Q: What does optB86b-vdW on r2SCAN geometries give for Zn_Zr in zirconium(IV) carbide [Fm-3m] (element-rich limits at μ_i = μ_i(pure element) or where a vacancy formation energy reaches zero, other compounds neglected) (remark: not checked against measurements)?
A: The Zn impurity formation energy in the Zr-rich limit, referenced to bulk Zn is 5.69 eV and the Zn impurity formation energy in the C-rich limit, referenced to bulk Zn is 4.50 eV.

Q: What does harmonic transition-state theory on RPBE//rev-vdW-DF2 give for Al(C₂H₅)₃* → Al(C₂H₅)₂* + C₂H₅* on the (110) face of RhAl, Al/Rh-terminated, with 3.0 PF₃ nm⁻² preadsorbed (simulation cell of 1.01 nm² in the surface plane) (remark: the layer rearranges into a higher form than its reference, and a lower one may exist; may be too fast, as any rise to the separated fragments isn't counted)?
A: The base-10 logarithm of the reaction probability per incident gas molecule at 300 °C, if not blocked by the layer is -22.1.

Task: estimate the HSE06 result for the oxygen vacancy with an added nitrogen atom near the interface of amorphous SiO₂ deposited on β-Ga₂O₃(-201) (1.0 Å into β-Ga₂O₃ from interface 1) (remark: one site in one model; this method missed its lab check).
Answer: isotropic part of the 14N hyperfine tensor at the atom with the largest spin, charge state +2 29.6 MHz

Q: What does PBE0-D3(BJ)//ωB97X-D3(BJ) give for the gas-phase dissociative ionization e⁻ + TeH(SMe) → TeH + SMe⁺ (rearranged) + 2 e⁻ (remark: not checked against measurements)?
A: The E_th (thermochemical, 0 K) is 10.09 eV.

Q: What does PBE0-D3(BJ)/SMD//B3LYP-D4 give for Ge–Ge bond rupture on HF₂⁻ attack in aqueous medium (germanium represented by the cluster Ge(GeH₃)(OH)₂–GeH₃) (2 more waters included explicitly, 1 mol dm⁻³ etchant, proceeds directly with no adduct) (remark: this method missed its lab check; the change with temperature is unreliable; ωB97M-V's barriers for Ge and SiGe are far above those from measured etch rates)?
A: The log10 of the Eyring rate constant per bond (s⁻¹) at 80 °C and 1 M etchant is -6.3.

Task: estimate the rev-vdW-DF2 result for the reaction SiH₃Cl* → SiH₂Cl* + H* on Si-terminated CoSi₂(111) precovered with 0.7 iPr-dad per nm² (1.49 nm² cell, iPr-dad: 1,4-diisopropyl-1,4-diazabutadiene) (remark: this method missed its lab check on clean surfaces' barriers; the saddle is mainly another motion than the bond's breaking; the clean surface's cell may differ in width; DFT didn't follow the whole path; the clean surface's value is doubtful).
Answer: change in transition-state energy from the clean surface, with both energies relative to the gas -0.09 eV

Task: estimate the optB88-vdW//rev-vdW-DF2 result for SiH₃/IrSi(011) (b < a < c setting, Si-terminated) with 7.6 Si/nm² preadsorbed (simulation cell of 1.57 nm² in the surface plane) (remark: the same calculation in rev-vdW-DF2 missed its lab check on clean surfaces; an adsorbed state may be short-lived).
Answer: adsorption energy penalty vs. the clean surface (positive = weaker binding) 0.56 eV

Task: estimate the HSE06+D3(BJ) result for a near-interfacial H_i defect in the a-SiO₂/single-layer MoS₂ heterostructure (ML MoS₂, d = 0.4 Å from interface 1, coordinated by 1 O for q = +1 and by 1 S for q = -1) (remark: one site in one model; includes a wider rearrangement of the stack; its depth differs with its charge; this method missed its lab check; includes rebonding).
Answer: vertical 0 → +1 transition level above the valence band maximum of monolayer MoS₂ 0.65 eV, structural relaxation energy after vertical charging, q = 0 to q = +1 1.10 eV and configuration-coordinate difference ΔQ between the +1 and 0 charge states 3.5 amu^½ Å

Task: estimate the r2SCAN+rVV10 result for the band of the free N-H stretch of hydrogen-bonded NH2 bonded to Si (the higher in wavenumber of 2 such; one mode per cell) at the reacting site after the step N-HfCl(NH2)2* + NH3 → N-Hf(NH2)3* + HCl (earlier: HfCl4 binds at N-H and loses Cl as HCl, then NH3 replaces the grafted group's Cl with NH2, releasing HCl (twice)) on β-Si₃N₄(0001) with NH₂ and NH coverages of 6.0 and 6.0 nm⁻² (lateral cell size 1.5 nm²) (remark: not checked against measurements; the product may have lower forms).
Answer: infrared band strength per cell for out-of-plane polarisation 1.6 km/mol

Task: estimate the r²SCAN result for an interstitial H atom near the interface of a Si₄O₅N₂ layer on Si(001) (8.2 Å into the Si from interface 2, bonded to 2 Si at charge +1 and to 1 Si at charge -1, E_F at the Si VBM, vs. H₂ molecules) (remark: one site in one model; its depth differs with its charge; not checked against measurements).
Answer: defect formation energy in charge state -1 2.19 eV

Task: estimate the HSE06 result for a nearest-neighbor Fᵢ–Be_Si pair in 4H-carborundum (4H polytype, charge 0, spin 1/2, on the hexagonal site of Si, about Cs symmetry, nucleus: C with 3 Si at 1.84 to 1.85 Å, with the most spin).
Answer: isotropic ¹³C hyperfine coupling constant 74.2 MHz, axial component b of the carbon-13 hyperfine tensor (A∥ = a + 2b) 61.3 MHz, integrated spin magnetization in the atom's Voronoi volume 0.657 electrons, l = 0 projected spin population in the atom's PAW sphere 0.022 electrons and site-projected net spin of p character (PAW sphere) 0.345 electrons

Task: estimate the rev-vdW-DF2 result for the band of the S-H stretch of hydrogen-bonded SH2 bonded to Zn (one mode per cell) at the reacting site after the step S-H* + HfCl4 → S-HfCl3* + HCl on mixed adlayer of H₂S, SH and H on sphalerite-structure ZnS(110), formed by adsorbing one molecule per top-layer Zn and dissociating a third of the molecules (lateral cell size 1.2 nm²) (remark: the product may have lower forms).
Answer: mean internuclear distance r of the bonds taking part in the stretch 1.396 Å